Computed values

Compound  Symmetry  Case  Method  Substitution energy [eV]
BaSi7P10  P1  Ge-for-P substitution (Ge(P)) (site 3 of 10), sublattice concentration 1/20  DFT (PBEsol)  1.4
rock-salt ScN  Fm-3m  Pb substituting for Sc, 1 in 16  DFT (PBEsol)  7.2
TiIrCuAl  F-43m  Ni-for-Ir substitution (Ni(Ir)), sublattice concentration 1/8  PET-OMat-S (machine-learned potential)  0.8
2H-WS2  P63/mmc  Er substituting for W, 1 in 8  SevenNet-l3i5+D3(BJ) (machine-learned potential)  -0.4